Computed values

formula, system, method, remark, formation energy (charge -2) [eV]
C interstitial near the Al2O3/4H-SiC(0001) interface, "3.1 Å into the amorphous Al2O3 from interface 1, the Si face, (0001), of 4H-SiC against Al2O3, bonded to 1 Al + 2 O at charge +2, bonded to 4 Al at charge -4, Fermi level at the VBM of 4H-SiC, against graphite", HISS, one site in one model; includes a wider rearrangement of the stack; its depth differs with its charge; not checked against measurements, 8.61